Formula	Space group	System	Method	Remark	Result
the gas-phase reaction GeMe3(SMe) → GeMe3 + SMe	-	-	PBE0-D3(BJ)	not checked against measurements	ΔH_diss(298 K) of the bond 321.7 kJ/mol; reaction entropy at 298 K and 1 bar 163 J/(mol K)
alpha-aluminum(III) oxide	R-3c, No. 167	oxygen self-interstitial (O_{i}), global-minimum configuration found for each charge state	DD-r2SCAN	the supercell may bias an open shell's anisotropy; not checked against measurements	P_min (q = +1, EF at VBM), lowest principal value of the elastic dipole tensor Pij (P > 0 for expansion) 9.4 eV; intermediate principal double-force moment of the defect (elastic dipole, positive = expansive), charge +1, Fermi level at the top of the valence band 12.4 eV; largest elastic dipole eigenvalue at charge +1, Fermi energy at the valence-band maximum (positive if the lattice expands) 28.4 eV
WF6 + SiH3 → WF5 + SiH3F reaction with all species adsorbed on the Si-terminated (112) surface of the tetragonal phase of WSi2	-	-	r2SCAN+rVV10//rev-vdW-DF2	this method puts whole depositions too far uphill	energy change of the surface reaction, each species adsorbed on its own 0.14 eV
gaseous Mo(O)MeCl	-	name: chloro(methyl)oxomolybdenum	ωB97M-V without VV10//ωB97X-D3(BJ)	-	molecular dipole moment 1.62 D
gas-phase reaction RuH2(CO)4 → RuH(CO)4 + H	-	-	CCSD(T)//PBE0-D3(BJ)	not checked against measurements	ΔH_diss(298 K) of the bond 312.7 kJ/mol
substitutional nitrogen impurity (N_O) in an amorphous oxide of In and Ga in the atomic ratio 1:2	-	in place of an O atom that was bonded to two Ga (1.89, 2.10 Å) and two In (2.21, 2.24 Å)	hybrid DFT (HSE06)	a learned potential made the glass; not checked against measurements, and a related check on crystals missed; one site in one model	ΔE for filling V_O with ½N2 (q = 0 → -1, EF = E_CBM, negative if favorable) -0.19 eV; ΔE for filling V_O with ½N2 (q = +2 → -1, EF = E_CBM, negative if favorable) 0.14 eV
amorphous mixed oxide of indium, gallium and zinc in the atomic proportions 2:1:2	-	O atom (bonded to 3 In at 2.04 to 2.11 Å), quenched sample no. 4, free of defects	r2SCAN with semicore states	such values missed their lab check; a learned potential made the glass	electric quadrupole coupling constant C_Q of the O-17 nucleus 3.60 MHz
Si(110)–SiO2 interface	-	Si atom (bonded to 3 Si at 2.36 to 2.41 Å; 2.1 Å from the defect's centre; 3.2 Å into the Si from the interface) at a Si vacancy (charge -2; 4.8 Å into the Si from the interface) in a stack	r2SCAN ΔSCF on HSE06 geometries	atoms' shifts narrowly missed their lab check; one small model of the interface; the frozen core made Si's shifts 12% too large in test molecules	Si 2p XPS chemical shift from the mean binding energy inside the defect-free silicon -1.02 eV